We ran PBEsol on HSE06 geometries on a nearest-neighbor P$_{Ge}$–V$_{Ge}$ pair in Ge (at the measured lattice, charge 0, spin 1/2, about Cs symmetry, nucleus: Ge with 4 Ge at 2.44 to 2.48 Å, 2.48 Å from the atom with the most spin, mean of 2 alike) (remark: probably depends on the cell's size; sensitive to the k-mesh; rough, as it's sensitive to the k-mesh; the isotropic part lacks core polarization) and found that its isotropic ⁷³Ge hyperfine coupling a is -7.90 MHz and its axial ⁷³Ge hyperfine coupling b (A∥ = a + 2b) is -1.85 MHz.